Task: estimate the HSE result for (CH3)_N in free-standing monolayer h-BN (remark: the same atoms are lower as another defect; depends on the cell's size; a lower bound, as the guest's own compounds aren't counted; not checked against measurements).
Answer: E_f (q = 0), B-rich, μ_C from graphite and μ_H from H2 gas 0.75 eV and E_f (q = 0), N-rich, μ_C from graphite and μ_H from H2 gas 3.42 eV

Task: estimate the HSE result for the F_Se substitution with a neighbouring V_Se on the far side of free-standing 1L 2H-WSe2 (remark: a lower bound, as the guest's own compounds aren't counted; not checked against measurements).
Answer: neutral defect formation energy (W-rich, F from F2 gas) 0.54 eV and neutral defect formation energy (Se-rich, F from F2 gas) 2.48 eV

Q: What does rev-vdW-DF2 give for an interstitial Mo atom inside a free-standing 2H-MoS2 monolayer at +4% biaxial strain (remark: not checked against measurements)?
A: The neutral defect formation energy referenced to bcc Mo is 2.83 eV, the E^f(q = 0) at the Mo-rich limit is 2.83 eV and the E^f(q = 0) at the S-rich limit is 5.37 eV.

Task: estimate the r2SCAN+rVV10 result for an adatom of K on free-standing monolayer InSe (remark: depends on the cell's size; not checked against measurements).
Answer: neutral defect formation energy referenced to bcc K -1.03 eV

Task: estimate the HSE result for an adatom of Bi on free-standing monolayer 2H-MoTe2 (remark: lacks dispersion, which matters here; not checked against measurements).
Answer: energy of formation when neutral, from solid bismuth 2.19 eV

Task: estimate the HSE result for substitutional Bi on the Se site in a freestanding puckered SnSe monolayer (remark: a lower bound, as the guest's own compounds aren't counted; not checked against measurements).
Answer: E^f[D^0] at the Sn-rich limit, with solid Bi as the Bi reservoir 1.16 eV and E^f[D^0] at the Se-rich limit, with solid Bi as the Bi reservoir 1.95 eV

Task: estimate the rev-vdW-DF2 result for Fe_W in free-standing monolayer 2H-WS2 (remark: its spin or shape changed in this method; not checked against measurements).
Answer: E_f (q = 0) relative to bcc Fe and bcc W 3.03 eV

Q: What does rev-vdW-DF2 give for the Si adatom defect in free-standing monolayer MoSe2 (2H phase) (remark: the same atoms are lower as another defect; not checked against measurements)?
A: The formation energy when neutral (from diamond-structure Si) is 3.28 eV.

Task: estimate the rev-vdW-DF2 result for Cl replacing one Se atom in an isolated Janus WSSe monolayer of 2H type (remark: not checked against measurements).
Answer: E_f(q = 0), Cl2 gas and solid Se references 1.05 eV

Q: What does HSE give for bismuth atom replacing sulfur in a free-standing 1T-HfS2 monolayer (remark: a lower bound, as the guest's own compounds aren't counted; not checked against measurements)?
A: The E^f[D^0] at the Hf-rich limit, with solid Bi as the Bi reservoir is 1.02 eV and the E^f[D^0] at the S-rich limit, with solid Bi as the Bi reservoir is 3.68 eV.

Task: estimate the r2SCAN+rVV10 result for W on Zr's site in free-standing monolayer 1T-ZrS2 (remark: a lower bound, as the guest's own compounds aren't counted; not checked against measurements).
Answer: neutral defect formation energy (Zr-rich, W from bcc W) 4.57 eV and neutral defect formation energy (S-rich, W from bcc W) -0.62 eV